Calculated properties

splitting of CH3CCHCCH* into CH3CCH* and CHC* on the NiSi2(111) surface with silicon as the outermost layer by r2SCAN+rVV10//rev-vdW-DF2 (remark: the same calculation in rev-vdW-DF2 missed its lab check) -> transition-state energy relative to the adsorbed reactant 2.10 eV
disordered RuO2 layer on Ru(0001), with 3.8 OH per nm² (a model of ruthenium's native oxide), MoCl5 adsorbed, 1.57 nm² cell by RPBE//r2SCAN+rVV10 (remark: not checked against measurements; includes a change of the surface's moments; includes a rearrangement of the surface; its electronic state is in doubt; one patch of a glass that a learned potential made) -> molecular adsorption energy (negative if bound) -0.68 eV
isolated slab with 8 metal-atom layers built from bulk ferroelectric Pca21 ZrO2 in the (101) orientation, polar axis c, with 1 × (O²⁻ added on the positive face and O²⁻ taken off on the negative face) per 37 Å² cell by r2SCAN+rVV10 (remark: not checked against measurements; includes the effect of the field from its faces' net charge) -> slab energy in excess of the bulk crystal divided by the total area of both surfaces 1.979 J/m², E_rel (reference: bulk monoclinic P21/c) 607.4 meV per cation, total-energy difference from the pristine slab per charge pair introduced at the surfaces (negative = stabilizing) -0.757 eV
gas-phase release of a singly charged bromine cation from ZrBr2⁺ to form ZrBr by ωB97M-V//ωB97X-D3(BJ) (remark: not checked against measurements; a ground state's spin is unsure) -> energy of dissociation at 0 K 9.18 eV
Al-terminated D022 Al3Ti(101) with a flat, clean surface, cut with its top layer 0.87 Å above the next (Al) layer, termination variant 1, primitive surface cell by r2SCAN -> change in the topmost interlayer distance, relative to its unrelaxed value -18.3 %
the reaction SiH2F2* → SiH2F* + F* on Si/Ti-terminated C54-TiSi2(131) (axes a < b < c) by r2SCAN+rVV10//rev-vdW-DF2 (remark: the same calculation in rev-vdW-DF2 missed its lab check) -> transition-state energy relative to the adsorbed reactant 0.22 eV, apparent activation energy relative to the gas-phase reactant -1.16 eV
the reaction Si3H8* → SiH3SiH2* + SiH3* on Si-terminated Mo3Si(110) by harmonic transition-state theory on RPBE//rev-vdW-DF2 (remark: an earlier saddle may be higher; it probably has a faster way to split) -> log10 k_fwd (s⁻¹) at 200 °C 8.5, log10 k_fwd (s⁻¹) at 300 °C 9.3, log10 k_fwd (s⁻¹) at 400 °C 9.9, log10 of the reactive uptake coefficient per gas-surface collision at T = 300 °C -1.6
a-In–Ga–Zn–O with cation ratio In:Ga:Zn = 1:3:2, O atom (of a hydroxyl; neighbours Ga at 1.86 Å (which has 4 O), In at 2.13 Å (5 O); H at 0.973 Å; 0.97 Å from the defect) at interstitial H (charge +1; as a hydroxyl; nearest metals Ga at 2.3 Å, Zn at 2.7 Å, In at 2.7 Å, Ga at 2.9 Å and In at 2.9 Å) by r2SCAN (remark: such values missed their lab check; a learned potential made the glass) -> nuclear quadrupole coupling constant C_Q of ¹⁷O 7.21 MHz, asymmetry parameter η of the electric field gradient tensor 0.77
AlN (wurtzite), Zn content 4.17% and Ti content 4.17% of cation sites, stress-free, one quasi-random Al44Zn2Ti2N48 cell, lowest unconstrained path found for polarization reversal in 48 formula units by r2SCAN (remark: not checked against measurements) -> energy barrier to polarisation reversal, ΔEb 84.2 meV per formula unit
amorphous SiO2 with 4.1 OH/nm², reaction O-H* + RuO4 → O-RuO3(OH)* at a full inhibitor layer of CF3COOH (bound by CF3COOH + OH* → C2O2F3* + H2O; 3.4 per nm²), 1.45 nm² cell by optB88-vdW//r2SCAN+rVV10 (remark: not checked against measurements; one patch of a glass that a learned potential made; the slab has a lower form) -> ETS relative to the separated reactants 1.34 eV, activation barrier from the adsorbed state 1.83 eV, ETS(inhibited) − ETS(uninhibited), each at its best site 0.80 eV, E(adsorbed products) − E(separated reactants) 1.26 eV
clean Ru(0001) surface, isopropoxodimethylaluminium adsorbed on a full inhibitor layer of (dimethylamino)trimethylsilane (bound by SiMe3(NMe2) → SiC5H14N* + ½ H2; 1.9 per nm²), 1.57 nm² cell, gas at 10 Pa by transition-state theory on r2SCAN+rVV10 (remark: not checked against measurements; the inhibitors move aside, over an unknown barrier; with estimated vibrations) -> log10 of the equilibrium fractional coverage by the intact molecule at 250 °C, ignoring reactions -4.6
clean Cu(111) surface, triethylaluminium adsorbed, 0.88 nm² cell by transition-state theory on rev-vdW-DF2//r2SCAN+rVV10 (remark: this method missed its lab check on desorption; crowded by its periodic images) -> Arrhenius activation energy Ea,des for desorption of the intact molecule, T = 250 °C 0.98 eV, log10 of the rate coefficient for molecular desorption in s⁻¹ at 150 °C 6.7, log10 of the rate coefficient for molecular desorption in s⁻¹ at 250 °C 9.0, log10 of the rate coefficient for molecular desorption in s⁻¹ at 350 °C 10.5, log10 of the rate coefficient for molecular desorption in s⁻¹ at 450 °C 11.5
a-In–Ga–Zn–O with cation ratio In:Ga:Zn = 1:1:4, In atom (neighbours O at 2.16, 2.18, 2.21, 2.26, 2.35 and 2.39 Å; nearest metal Ga at 3.12 Å; 2.72 Å from the defect) at interstitial H (charge +1; as a hydroxyl; nearest metals Zn at 2.5 Å, Zn at 2.5 Å, In at 2.6 Å, Zn at 2.7 Å and In at 2.7 Å) by HSE06 on r2SCAN geometries (remark: such values missed their lab check, which had only other elements; a learned potential made the glass; includes a lasting rearrangement of the glass) -> ¹¹⁵In quadrupolar coupling constant C_Q 247 MHz, asymmetry parameter η of the electric field gradient tensor 0.06
gaseous BMe2(NEt2) by PBE0-D3(BJ) -> interatomic distance between the central boron atom and the carbon atom of the ligand 1.583 Å, interatomic distance between the central boron atom and the nitrogen atom of the ligand 1.403 Å, IAO atomic charge at the B center 0.31 e, QTAIM charge on the central B 2.05 e
dissociative ionization of gaseous SnF2(NH2) by electron impact to give SnF2 + NH2⁺ + 2 e⁻ by CCSD(T)//ωB97X-D3(BJ) (remark: not checked against measurements) -> thermodynamic threshold (T = 0 K) 12.13 eV
β-Si3N4, Ta-on-Si substitution, charge 0, spin 1/2, about Cs symmetry, nucleus: Si with 4 N at 1.73 to 1.74 Å, 4.59 Å from the atom with the most spin by DD-PBE0 on HSE06 geometries (remark: the isotropic part lacks core polarization) -> A_iso(²⁹Si) -19.3 MHz, anisotropic HF interaction constant b for ²⁹Si (defined by A∥ = a + 2b) -1.32 MHz
amorphous AlN with one added Ca atom, charge 0, mean over cells' lowest sites by r2SCAN+rVV10 on r2SCAN geometries (remark: not checked against measurements; a learned potential made the glass) -> solution energy with bulk calcium as the reference state 0.11 eV, incorporation energy relative to an isolated Ca atom -2.12 eV
Ge-doped wurtzite Al0.75Sc0.25N with Ge on 12.5% of cation sites and charge-compensating vacancies on 4.17% of cation sites, stress-free, one quasi-random Al28Sc12Ge6N48 cell by PBEsol (remark: the same calculation in r2SCAN+rVV10 missed its lab check) -> kt^2 15.5 %
a-In–Ga–Zn–O with cation ratio In:Ga:Zn = 2:1:2, O atom (neighbours Zn at 1.97 Å (which has 4 O), In at 2.13 Å (6 O), Zn at 2.13 Å (4 O), In at 2.15 Å (5 O); 2.89 Å from the defect) at an O vacancy (charge +2; the missing O was bonded to 2 Ga and 1 Zn; nearest metals Zn at 2.1 Å, Ga at 2.3 Å, Ga at 2.8 Å, Zn at 3.1 Å and In at 3.1 Å) by LAK ΔSCF on r2SCAN geometries (remark: not checked against measurements; a learned potential made the glass; without the cell's charged background, about 0.2 eV higher per unit of positive charge) -> O 1s chemical shift in binding energy, referenced to the average of all O sites in the defect-free film -0.40 eV
Mo(110)-(2×1) with 0.5 ML of O in threefold hollow sites, C atom (in C2H5O; bonded to 2 H, O and C) of reacted Si(OEt)4 (split into C6H15O3Si (on Mo and O) and C2H5O (on Mo)), coverage 0.89 per nm² by RPBE ΔSCF on r2SCAN+rVV10 geometries (remark: not checked against measurements; other products may be lower) -> core-level C 1s binding-energy shift (relative to C bonded to 2 H, O and C in gaseous Si(OEt)4, after adding the adsorbate-free surface's work function) -0.87 eV
Ir(111) with Cu in a quarter of its top layer by r2SCAN+rVV10 (remark: the added element's arrangement is assumed) -> WF 5.45 eV
α-PbO2 form of TiO2 co-doped on the Ti sublattice with 1 In and 1 Ta per 8 formula units, lowest arrangement found, stress-free, space group C2 by r2SCAN+rVV10 (remark: not checked against measurements; the α-PbO2-type cell's phonons weren't tested) -> min(a, b, c) 4.606 Å, second-largest lattice parameter 4.959 Å, maximum cell edge length, max(a, b, c) 5.575 Å, cell volume divided by the number of formula units 31.83 Å3, largest displacement magnitude u_max from ideal positions 0.21 Å
MgO in Fm-3m, Sn on Mg's site, charge +2 by r2SCAN -> radial distance R of the 6 nearest O atoms from Sn 2.06 Å, k_stretch(Sn–O) for the 6 nearest O atoms 9.1 eV/Å²
β-ZrF4(100) surface, ligand transfer F* + AlCl(CH3)2 → CH3* + AlFCl(CH3), which hands CH3 to a top Zr atom (originally bonded to 6 F), 1.54 nm² cell by transition-state theory on r2SCAN+rVV10 (remark: this method missed its lab check on barriers; a higher saddle may lie on the way; the barrier may be largely the molecule's release from another site; the products lie above the transition state) -> log10 of the rate constant (s⁻¹) from the adsorbed state at 150 °C 1.8, log10 of the rate constant (s⁻¹) from the adsorbed state at 250 °C 3.8, log10 of the rate constant (s⁻¹) from the adsorbed state at 350 °C 5.1
the gas-phase dissociation BH(OtBu) → B(OtBu) + H by ωB97M-V//ωB97X-D3(BJ) (remark: not checked against measurements) -> D_0 2.18 eV
interstitial H at the Σ11 (113)[1-10] symmetric tilt grain boundary in fluorite CoSi2, one solute atom per 0.94 nm² by PBEsol (remark: not checked against measurements) -> most negative segregation energy from an interstitial site in bulk CoSi2 (negative if segregation is favoured) -0.45 eV
SiH2F2* → SiH2F* + F* on W(110) by harmonic transition-state theory on RPBE//rev-vdW-DF2 (remark: it probably has a faster way to split) -> log10 k_fwd (s⁻¹) at 200 °C 7.4, log10 k_fwd (s⁻¹) at 300 °C 8.3, log10 k_fwd (s⁻¹) at 400 °C 9.0, log10(k_rev/s⁻¹) at 300 °C, per site at unit coverages 10.2, log10 of the reactive uptake coefficient per gas-surface collision at T = 300 °C 0.0
*CH2CCHCCH → *CHCCHCCH + *H on RuAl(100) (Al-terminated) by r2SCAN+rVV10//rev-vdW-DF2 (remark: the same calculation in rev-vdW-DF2 missed its lab check) -> transition-state energy relative to the adsorbed reactant 1.21 eV, apparent activation energy relative to the gas-phase reactant -2.05 eV
pair of neutral Ni and Tl atoms in vacuum, lowest electronic state found, classical scattering by the repulsive part of the potential, by centre-of-mass energy by scalar-relativistic r2SCAN (remark: not checked against measurements) -> transport cross-section σtr at E = 100 eV 4.67 Å², transport cross-section σtr at E = 300 eV 2.99 Å², transport cross-section σtr at E = 1000 eV 1.68 Å², transport cross-section σtr at E = 3000 eV 0.935 Å²
InGaZnO4 in a low-density amorphous state at 4.75 g/cm³, O atom (bonded to 1 In and 2 Zn at 1.91 to 2.06 Å), defect-free, quenched sample 5 by HSE06 on r2SCAN geometries (remark: such values missed their lab check; a learned potential made the glass) -> nuclear quadrupole coupling constant C_Q of ¹⁷O 5.45 MHz
polar orthorhombic (Pca21) ZrO2 with Mg on 3.12% of the cation sites and W on 3.12% of the cation sites, stress-free, one quasi-random Zr30MgWO64 cell, single domain, axis 1 the long one and 3 along the polarization as counted from fluorite by r2SCAN+rVV10 (remark: not checked against measurements) -> elastic stiffness C11 347 GPa, elastic stiffness C22 375 GPa, elastic stiffness C33 366 GPa, elastic stiffness C23 120 GPa, elastic stiffness C13 98 GPa, elastic stiffness C12 133 GPa
fluorinated monoclinic HfO2(-111), with 18.3 F per nm², surface F atom (bonded to Hf; 0.5 Å below the adsorbate-free surface's top heavy atom) beside reacted AlMe3 (split into CH3Al (on F) and C2H6 (with no bond to the surface)), coverage 0.76 per nm² by r2SCAN on r2SCAN+rVV10 geometries (remark: the surface is metastable, as it has a lower form; other products may be lower) -> net Bader charge of the fluorine atom in the ground state -0.69 e, Bader charge on core-ionised F, counting the hole's positive charge 0.04 e